At the GFN1-xTB (tight binding) level, Ga$_{3}$Al$_{2}$P$_{4}$Sb [No. 44] ((001) biaxial strain, ε = +4.5%) shows an energy difference ΔE with respect to the unstrained lattice of 24.56 meV per atom and a half-trace of the in-plane stress tensor (compression negative) of 3.585 GPa.